{"compound": "rhodium monophosphide", "space_group": "Cmcm", "experiment": "RhP (phase not stated): band gap 0 eV (a metal, no gap)", "method": "DFT (LDA)", "calculated band gap [eV]": 0.0}
{"compound": "Mg2Hg4Te3Se3", "space_group": "P1", "method": "DFT-PBEsol", "remark": "doubtful: the gap is so narrow that the bands may be crossed or inverted", "calculated band gap [eV]": 0.0}
{"compound": "Ag2CdSnS4", "space_group": "I-42m", "system": "on the lattice of Ag2ZnSnS4", "method": "DFT-HSE06", "calculated band gap [eV]": 1.5}
{"compound": "Li3Hg2In3Te8", "space_group": "P-4", "method": "DFT-HSE06", "calculated band gap [eV]": 1.6}